DFT results

crystal; symmetry; system; theory; remark; result
amorphous In-Zn oxide (In:Zn = 1:3); -; "In atom (bonded to 6 O; 3.61 Å from the defect) at an O vacancy with one H 3.9 Å away (charge -1; as H on metal; the missing O was bonded to 1 In and 3 Zn; the metals nearest to the vacant site are Zn at 1.5 Å, Zn at 1.7 Å, Zn at 1.8 Å, Zn at 2.6 Å and Zn at 2.9 Å)"; r2SCAN; "such values missed their lab check, which had only other elements; a learned potential made the glass; metals trap two of the electrons, and in HSE06 such forms are almost never as stable as charge +1"; "indium-115 quadrupolar coupling C_Q 143 MHz; electric field gradient asymmetry parameter 0.11"
Ga-vacancy defect near the interface of a pseudomorphically strained Al0.25Ga0.75N epilayer on GaN(0001); -; distance 4.2 Å into the Al0.25Ga0.75N from interface 1, Ga-face GaN(0001) against Al0.25Ga0.75N, site coordinated by 4 N; r2SCAN; "one site in one model; the same calculation in HSE06 missed its lab check"; "(0/-1) charge transition level above the VBM of GaN 0.94 eV; (-1/-2) charge transition level above the VBM of GaN 1.31 eV; (-2/-3) charge transition level above the VBM of GaN 1.69 eV"
bare Ru(0001); -; ordered monolayer of the phosphonic acid C7H9O3P (R-PO(OH)2 → RPO3H* + ½ H2, R = benzyl), 3.17 molecules per nm², 1 per cell; r2SCAN+rVV10 on rev-vdW-DF2 geometries; "this kind of calculation missed its lab check; such changes were mostly too negative"; coating-induced work function change -1.98 eV
pristine monoclinic ZrO2(-111); -; "etch step *OH + *OH → *O + H2O(g) (H2O forming from OH and a neighbouring OH; once the site has reacted with 2 HCl), cell area 1.33 nm²"; transition-state theory on ωB97M-V//r2SCAN+rVV10; "not checked against measurements; the initial surface may have a lower form; the products lie above the transition state"; "log10 of the first-order rate constant k (s⁻¹) for crossing the barrier at 25 °C -13.1; log10 of the first-order rate constant k (s⁻¹) for crossing the barrier at 250 °C -1.8; log10 of the first-order rate constant k (s⁻¹) for crossing the barrier at 600 °C 4.3"
AlRh; Pm-3m; P trapped at a vacancy of Al, P with 8 Rh and 6 Al neighbors; PBEsol on rescaled r2SCAN geometries; "not checked against measurements; the small cell strains the interstitial, raising its energy"; "ZPE-uncorrected E_bind(P_i–vacancy) with attraction taken as positive 5.32 eV; vacancy trap binding energy for the phosphorus interstitial (attraction positive, r2SCAN ZPVE included) 5.36 eV"
amorphous In-Zn oxide (In:Zn = 1:5); -; "Zn atom (bonded to 4 O; 2.70 Å from the defect) at interstitial H (charge -1; as a hydroxyl; nearest metals Zn at 2.4 Å, Zn at 2.4 Å, Zn at 2.7 Å, Zn at 2.7 Å and Zn at 3.0 Å)"; r2SCAN; "not checked against measurements; a learned potential made the glass; it may ionize in a larger cell; metals trap two of the electrons, and in HSE06 such forms are almost never as stable as charge +1; includes a lasting rearrangement of the glass; without the cell's charged background, about 0.2 eV higher per unit of positive charge; with the core hole its sign may differ"; "Zn 1s binding energy shift without final-state effects, relative to the Zn average in the defect-free film 0.06 eV; Zn 1s BE shift (initial state only, same atom, defective minus pristine) 0.09 eV"
bare Ge(100), with buckled dimers (p(2×2)); -; "surface Ge atom (bonded to 4 Ge, and to Zr of the adsorbate; 1.7 Å below the adsorbate-free surface's top heavy atom) beside the adsorbed product of the step ZrCl4 → ZrCl3* + Cl*, coverage 0.78 per nm²"; HSE06 ΔSCF on r2SCAN+rVV10 geometries; "its lab check passed, but had no case like this; a 3p hole stands in for the 3d one; the product may have lower forms"; "binding energy Eb of the germanium 3d5/2 level with respect to the vacuum level of the surface without adsorbates (calibrated to one measured line) 33.59 eV; Ge 3d5/2 chemical shift referenced to the substrate's own Ge 3d5/2 line -0.23 eV"
dicobalt hexacarbonyl tert-butylacetylene adsorbed on Si(111), with one Cl on each top Si atom; -; 0.87 intact molecules per nm²; r2SCAN+rVV10; -; "net Bader charge of the adsorbate -0.01 e; ΔE_vac on adsorption 0.31 eV"
bare W(110) surface; -; "surface W atom (bonded to H and 10 W, and to B of the adsorbate; level with the adsorbate-free surface's top heavy atom; one of 2 alike) beside the adsorbed product of the step B2H6 → H* + B2H5* (B2H6 dissociates at its B-H bond), 0.88 nm⁻² coverage"; RPBE ΔSCF on r2SCAN+rVV10 geometries; "its lab check passed, but had no case like this; the product may have lower forms"; "W 4f7/2 core-level binding energy relative to EF (calibrated against one experimental peak) 31.19 eV; W 4f7/2 chemical shift referenced to the substrate's own W 4f7/2 line -0.20 eV"
a-InGaZnO4 (cooling rate 3 K/ps); -; "In atom (neighbours O at 2.12, 2.14, 2.15, 2.16, 2.25 and 2.29 Å; nearest metal Ga at 3.17 Å; 4.9 Å from the defect) at an O vacancy holding one H (charge 0; as H on metal; the missing O was bonded to 2 In and 1 Zn; nearest metals In at 1.9 Å, In at 2.1 Å, Zn at 2.1 Å, Ga at 3.3 Å and Zn at 3.4 Å)"; LAK on r2SCAN geometries; "a learned potential made the glass; it may ionize in a larger cell; this form is never the stable one in HSE06"; "l = 0 component of the spin population in the atom's PAW augmentation sphere 0.007 electrons; l = 1 projected spin population in the atom's PAW augmentation sphere 0.004 electrons; nd↑ − nd↓ in the atom's PAW sphere 0.001 electrons"
zinc blende GaAs; F-43m; V_Ga–Si_As pair, net spin moment: 1 μB for charge -1, 0 μB for charge -2; r2SCAN; "one charge is never the lowest (negative U); depends on the cell's size; such values missed their lab check"; "ΔE_rel at q = -1, initial geometry q = -2 0.06 eV; SHR in charge state -1, from the geometry of charge state -2 4.2; effective vibrational quantum ħΩ at charge -1 along the generalized coordinate Q between charge states -1 and -2 11 meV; ΔE_rel at q = -2, initial geometry q = -1 0.08 eV; SHR in charge state -2, from the geometry of charge state -1 5.0; effective vibrational quantum ħΩ at charge -2 along the generalized coordinate Q between charge states -1 and -2 13 meV"
O-vacancy–F complex near the interface of Hf0.5Zr0.5O2 on SiO2 on Si(001); -; 0.1 Å into the amorphous SiO2 from interface 2, the first interface of SiO2 with Hf0.5Zr0.5O2; HSE06; one site in one model; "total spin moment in charge state +1 0.00 μB; F–Zr bond length, the shortest bond of the F atom, in charge state +1 2.038 Å; atomic charge of F in the intrinsic atomic orbital basis, charge state +1 -0.48 e"
m-HfO2(-111) chlorinated to 9.2 Cl per nm²; -; reaction Hf* + 4 Cl* + 2 PF3(g) → Hf vacancy + HfCl4(PF3)2(g) at a top Hf atom (originally bonded to 4 O and 3 Cl), cell area 1.31 nm²; RPBE//r2SCAN+rVV10; "not checked against measurements; includes the strain of a crowded layer; may include a rearrangement of the surface"; total reaction energy per atom removed -2.10 eV
SiC; F-43m; Mg on Si's site at the Si core of the 90° Shockley partial, Burgers vector 1/6⟨112⟩, line along ⟨110⟩, glide plane (111), core structure: glide set, with the double-period reconstruction, one defect per 12.3 Å of line; HSE06 on r2SCAN geometries; not checked against measurements; "lowest-formation-energy charge state in the dislocation core, EF at midgap 0.00 e; thermodynamically stable defect charge state in bulk, midgap Fermi level -1 e; core-site defect level (+2/+1) above bulk Ev 0.94 eV; core-site defect level (+1/0) above bulk Ev 0.94 eV; core-site defect level (0/-2) above bulk Ev 1.96 eV; charge transition level ε(+1/0) in the bulk, relative to the VBM 0.48 eV"
wurtzite GaN; P63mc; Ca on Ga's site next to Si on Ga's site, charge 0, C1 symmetry, local vibrational mode: the 5th highest of 9, mostly of atoms other than the defect's Si, in a phonon gap; r2SCAN; -; "fraction of the mode's kinetic energy on one N atom 1.80 Å from the defect Si atom 0.36; fraction of the mode's kinetic energy on one N atom 1.79 Å from the defect Si atom 0.17; fraction of the mode's kinetic energy on one N atom 1.72 Å from the defect Si atom 0.14; fraction of the mode's kinetic energy on one N atom 1.78 Å from the defect Si atom 0.04; kinetic energy fraction of the mode localized on a Ca atom near the defect 0.03; kinetic energy fraction of the mode localized on a N atom near the defect 0.02"
cubic Y2O3; -; O_i–Ge_Y pair, charge +2, spin 1/2, on the Y site with 6 O at a mean 2.28 Å, about C1 symmetry, nucleus: Y with 6 O at 2.21 to 2.41 Å, 2.33 Å from the atom with the most spin; r2SCAN on HSE06 geometries; the isotropic part lacks core polarization; "A_iso(⁸⁹Y) 5.34 MHz; anisotropic ⁸⁹Y hyperfine parameter b (A∥ = a + 2b) 0.20 MHz"
wurtzite ZnO; P63mc; Ag on Zn's site next to Li on Zn's site, charge 0, spin 1, about Cs symmetry, nucleus: Zn with 4 O at 1.92 to 2.01 Å, 3.34 Å from the atom with the most spin, mean of 2 alike; r2SCAN on HSE06 geometries; the sign means little, as η is near 1; ⁶⁷Zn quadrupolar coupling constant CQ -12.1 MHz
intermediate in the aqueous oxidation of the Si-Si bond of Si(OH)F-Si on an edge of a ten-atom cage cut from silicon and capped with H, as on a (100) face (a cluster model of silicon) by ClO⁻; -; "3 further explicit waters, etchant at 1 mol/L, multistep oxidation; at this point: adduct"; B3LYP-D4/C-PCM; -; Si-Si bond distance (bond to the leaving group) 2.392 Å
Pt atom occupying an Ni site in amorphous Ni55W45; -; sample mean, one value per site; r2SCAN; "not checked against measurements; a learned potential made the glass"; substitution energy relative to bulk Pt and bulk Ni -0.20 eV
the reaction Ir(MeCp)(chd)* → Ir(cyclo[C(CH2)CHCHCHCH])(chd)* + H* on Ir(100); -; chd: 1,3-cyclohexadiene; optB88-vdW//rev-vdW-DF2; "the same calculation in rev-vdW-DF2 missed its lab check; an adsorbate's ring lies on the surface, and has nearly left its metal"; barrier height from the adsorbed reactant to the transition state 0.86 eV
amorphous In-Ga oxide (In:Ga = 1:2); -; "Ga atom (bonded to 5 O; 3.47 Å from the defect) at an O vacancy with two H 3.5 and 4.1 Å away (charge 0; as two H on metals; the missing O was bonded to 1 In and 2 Ga; the metals nearest to the vacant site are Ga at 2.0 Å, In at 2.0 Å, Ga at 2.3 Å, In at 3.0 Å and In at 3.5 Å)"; LAK on r2SCAN geometries; "such values missed their lab check; a learned potential made the glass"; NQCC C_Q for Ga-71 14.3 MHz
α-cristobalite SiO2(101) surface with 4.9 single silanol groups per nm²; -; "band of the C-C stretch of CH3 bonded to C (mixed with the N-C stretch of CH3 bonded to N; the higher in wavenumber of 2 such; 3 modes per cell) at the reacting site after the step O-H* + Hf(NEtMe)4 → O-Hf(NEtMe)3* + HNEtMe, simulation cell of 1.6 nm²"; r2SCAN+rVV10; "such values missed their lab check in r2SCAN+rVV10; the product may have lower forms"; "min. harmonic freq. in the band 1008 1/cm; highest harmonic frequency in the band 1072 1/cm"
clean silver (111) surface; -; ordered monolayer of the sulfonic acid C18H38O3S (R-SO3H → RSO3* + ½ H2, R = octadecyl), 4.63 molecules/nm², 1 per cell; rev-vdW-DF2; "this kind of calculation missed its lab check; such changes were mostly too negative"; coating-induced work function change -1.10 eV
F adatom on Ni(100); -; -; r2SCAN+rVV10; this method missed its lab check on barriers; minimum activation energy for surface diffusion by hopping 0.046 eV